formula & case & theory & total charge on the outer waters from IAO population analysis [e] \\
\hline
[Zr(C$_6$H$_5$O$_7$)(OH)$_2$(H$_2$O)$_2$]- in aqueous media & capped octahedral, singlet, ligand bound by 1 alcohol O and 2 carboxyl O, protonated at carboxyl O; ligand, in any protonation state: citrate & ωB97M-V/SMD//B3LYP-D4 with 12 explicit outer waters & -0.22 \\